Calculations on TiLiN3 in R-3m with r²SCAN+D4 yield a density of 3.35 g/cm3.
With r²SCAN+rVV10, we obtain for ZnAl2GeP4 in Pmn21 a density of 3.26 g/cm3 and a cohesive energy (E_coh) of 3.92 eV/atom.
Measurements on InLiTe2 (tetragonal, I-42d) find a density of 4.87 g/cm³. With r²SCAN+rVV10, we obtain for InLiTe2 in P3m1 a density of 5.33 g/cm3, a decomposition energy (negative if stable) of 106 meV per atom and a cohesive energy (E_coh) of 2.96 eV/atom.
Calculations on Al2Rh2Ba in I4/mmm with DFT (PBE) yield a density of 6.20 g/cm3, a decomposition energy (negative if stable) of 205 meV per atom, a cohesive energy (E_coh) of 4.70 eV/atom and a density of states at the Fermi energy of 0.28 per eV per atom.
With r2SCAN meta-GGA, we obtain for IrRh2Ta in I4/mmm a density of 16.40 g/cm3, a cohesive energy (E_coh) of 7.02 eV/atom and a density of states at the Fermi energy of 0.778 per eV per atom.
In experiments on P4S3 (Pnma), the density is 2.03 g/cm³ (290 K, specific gravity at 17 C). With r²SCAN+rVV10, we obtain for P4S3 in R3m a density of 2.17 g/cm3, a decomposition energy (negative if stable) of 5 meV per atom and a cohesive energy (E_coh) of 3.50 eV/atom.
Calculations on ZnAuGe in F-43m with r2SCAN meta-GGA yield a density of 9.92 g/cm3, a decomposition energy (negative if stable) of 97 meV per atom, a cohesive energy (E_coh) of 2.98 eV/atom and a density of states at the Fermi energy of 0.27 per eV per atom.
Experimentally, SbTeI (Pnma) has a density of 5.96 g/cm³ (298 K, X-ray). Calculations on SbTeI in P3m1 with rev-vdW-DF2 yield a density of 5.75 g/cm3.
Calculations on ordered Mg0.5Cd0.5Ag in Fm-3m with r2SCAN meta-GGA yield a density of 8.00 g/cm3, a decomposition energy (negative if stable) of -9 meV per atom, a cohesive energy (E_coh) of 2.28 eV/atom and a density of states at the Fermi energy of 0.26 per eV per atom.
With r2SCAN meta-GGA, we obtain for NbZrB2P in P3m1 a density of 6.27 g/cm3, a cohesive energy (E_coh) of 6.61 eV/atom and a density of states at the Fermi energy of 0.142 per eV per atom.
Calculations on AcCl in P63/mmc with r²SCAN+rVV10 yield a density of 7.48 g/cm3 and a cohesive energy (E_coh) of 4.38 eV/atom.
With r2SCAN meta-GGA, we obtain for AlZnNi2 in Fm-3m a density of 7.47 g/cm3, a decomposition energy (negative if stable) of 7 meV per atom, a cohesive energy (E_coh) of 4.05 eV/atom and a density of states at the Fermi energy of 0.50 per eV per atom.